First-principles data

1. β-Ga2O3 (C2/m, no. 12), complex of a C-on-O substitution and a C-on-O substitution: HSE06 hybrid DFT ε(+2/+1) − Ev 2.84 eV, Ec − ε(+2/+1) 1.34 eV, ε(+1/-1) − Ev 2.92 eV, Ec − ε(+1/-1) 1.26 eV, ε(-1/-2) − Ev 3.49 eV, Ec − ε(-1/-2) 0.69 eV
2. (100) MnSnGeO6 surface (P42nm, no. 102), 2 O termination above O, from the bulk band edges: HSE06 hybrid DFT IP 8.80 eV
3. Mg5(BO3)3F (Pnma, no. 62), interstitial H atom, growth conditions giving the lowest defect formation energy: r²SCAN with HSE06 band edges formation energy at the VBM for charge state +1 -1.37 eV, formation energy at the VBM for charge state -1 6.86 eV
4. (010) ZnBeSe2 surface (Cm, no. 8), ZnBeSe2 termination above ZnBeSe2: r2SCAN meta-GGA change in distance of the outermost Zn atoms from the slab midplane on relaxation -0.40 Å, change in distance of the outermost Be atoms from the slab midplane on relaxation -0.51 Å
5. BiF5 (I4/m, no. 87), Zr-on-Bi substitution, in equilibrium with the competing phases the host would decompose into: r²SCAN+rVV10 with HSE06 band edges defect formation energy with EF halfway between the VBM and CBM 1.72 eV
6. (101) Sc3InS surface (Pnma, no. 62), 2 Sc termination above S: r2SCAN meta-GGA surface energy σ 1.16 J/m^2
7. Cd2ZnTe3 (Cc, no. 9), Cd self-interstitial: r²SCAN+rVV10 with HSE06 band edges (remark: further charges may be stable) number of unpaired spins in charge state +2 0.00, number of unpaired spins in charge state +1 1, number of unpaired spins in charge state 0 0.00
8. HP-clinoenstatite MgSiO3, Al-on-Si substitution: r²SCAN with HSE06 band edges number of unpaired spins in charge state 0 1, number of unpaired spins in charge state -1 0.00